compound, space group, method, result
YbCoO2H2Cl2, Pm, r2SCAN+U+rVV10, mean Bader basin volume (Yb) 14.2 Å³; mean Bader basin volume (Co) 12.9 Å³; mean Bader basin volume (O) 15.1 Å³; mean Bader basin volume (H) 2.3 Å³; mean Bader basin volume (Cl) 26.9 Å³
Li3PO4, Pnma, DFT (r2SCAN), mean Bader basin volume (Li) 3.0 Å³; mean Bader basin volume (P) 2.8 Å³; mean Bader basin volume (O) 16.6 Å³
ScAuAl2, Cmcm, DFT (r2SCAN), mean Bader charge (Sc) 1.52 e; mean Bader charge (Au) -3.41 e; mean Bader charge (Al) 0.94 e
PdBaSb3, Cmcm, r2SCAN+rVV10, width of hyperbolic range 0.69 eV; mean interband ε2 from 800 to 2500 nm 33
Bi2AgSc, P4/nmm, r2SCAN+rVV10, states at Fermi level with spin-orbit coupling 0.25 per eV per atom
La8AsP3S4, R-3m, r2SCAN+rVV10, resistivity times mean free path along worst axis 21.4 ×10⁻¹⁶ Ω m²
1T-NbS2, -, r2SCAN+rVV10, reflectance (450 nm) 21 %; reflectance (550 nm) 36 %; reflectance (633 nm) 44 %; reflectance (650 nm) 45 %
Ag4Ce3Ge4, Immm, DFT (r2SCAN), formation energy -0.6 eV per atom
Ga3La4, R-3m, DFT (r2SCAN), nearest neighbours (La–Ga) 3.13 Å
Ir6TaTi5, Immm, DFT (r2SCAN), states at the Fermi level per eV per atom of its element (Ti 3d) 0.66; states at the Fermi level per eV per atom of its element (Ta 5d) 1.12; states at the Fermi level per eV per atom of its element (Ir 5d) 0.24
Zn4Au2Zr3, C2/m, DFT (r2SCAN), states at the Fermi level 0.57 per eV per atom
HfMnN2, I4_1/amd, DFT (r2SCAN), states at the Fermi level per eV per atom of its element (Mn 3d) 0.30; states at the Fermi level per eV per atom of its element (Hf 5d) 0.14; states at the Fermi level per eV per atom of its element (N 2p) 0.090
MoTa4, I4/m, DFT (r2SCAN), wavelength (dip in reflectance) 450 nm; reflectance (dip in reflectance) 48 %
MnTaZr2, P4mm, DFT (r2SCAN), resistivity times mean free path along worst axis 14.2 ×10⁻¹⁶ Ω m²
PdGa2I6Br2, C2/m, r2SCAN+rVV10, energy above hull 3 meV/atom; cohesive energy 2.57 eV/atom; density 4.80 g/cm³; formation energy with spin-orbit coupling -0.545 eV/atom
InFe2Ba3O8, P-3m1, hybrid DFT (HSE06), calculated band gap 0.1 eV
InPd4La2Si3, P-4m2, DFT (r2SCAN), mean Bader basin volume (La) 21.2 Å³; mean Bader basin volume (Pd) 20.7 Å³; mean Bader basin volume (In) 18.5 Å³; mean Bader basin volume (Si) 16.7 Å³
Y2CuAu3Ga4, P-4m2, DFT (r2SCAN), nearest neighbours (Au–Ga) 2.48 Å; nearest neighbours (Cu–Ga) 2.51 Å; nearest neighbours (Y–Ga) 3.21 Å
CuRuNi2, P4/mmm, DFT (r2SCAN), formation energy 0.1 eV per atom
Sn4Cu2La3, C2/m, DFT (r2SCAN), mean Bader charge (La) 1.48 e; mean Bader charge (Cu) -0.50 e; mean Bader charge (Sn) -0.86 e
In4MnCuS8, R3m, DFT (r2SCAN), "electrons per atom (filled shells, Cu 3d) 9.7; band centre from the Fermi level (filled shells, Cu 3d) -1.86 eV; electrons per atom (filled shells, Mn 3d) 5.2; band centre from the Fermi level (filled shells, Mn 3d) -3.44 eV; electrons per atom (filled shells, In 5s) 0.9; band centre from the Fermi level (filled shells, In 5s) -6.94 eV"
Co10ScLa, Pmmm, DFT (r2SCAN), quadrupole coupling size (Sc) 24.1 MHz; highest NQR line (Sc) 5.13 MHz
AuNi3Sc4, R-3m, DFT (r2SCAN), interband ε2 (3 eV) 10; interband ε2 (5 eV) 8.9
Sn3GeBr8, R-3m, r2SCAN+rVV10, mean Bader charge (Sn) 1.18 e; mean Bader charge (Ge) 1.01 e; mean Bader charge (Br) -0.57 e
Mg2C3, C2/m, r2SCAN+SOC, r2SCAN gap with the coupling 1.86 eV
Fe2TaTi3, P4/mmm, DFT (r2SCAN), calculated band gap 0.0 eV
AlAu2AgTe4, I-42m, r2SCAN+rVV10, interband ε2 (0.5 eV) 29; interband ε2 (0.75 eV) 26; interband ε2 (1 eV) 13; interband ε2 (1.25 eV) 6.0; interband ε2 (1.5 eV) 3.4; interband ε2 (2 eV) 0.95
ZrSeCl, Pmmn, r2SCAN+rVV10, wavelength (dip in reflectance) 510 nm; reflectance (dip in reflectance) 17 %
Nb3SI4Br3, P3m1, hybrid DFT (HSE06), calculated least direct gap 1.52 eV; calculated band gap with spin-orbit coupling 1.38 eV; calculated least direct gap with spin-orbit coupling 1.38 eV
SnSrBa, Pnma, DFT (r2SCAN), quadrupole coupling size (Sr) 13.4 MHz; highest NQR line (Sr) 2.22 MHz; field gradient Vzz (Sn) -1.52 ×10²¹ V/m²; field gradient's asymmetry (Sn) 0.90
IrRhSrAs2, I-4m2, DFT (r2SCAN), bulk modulus 94 GPa
VInMgCl6, C2, r2SCAN+U+rVV10, electron mass (at 6° from [101]) 1.1 m_e; electron mass (at 10° from [10−1]) 5.9 m_e; electron mass (along b) 7.8 m_e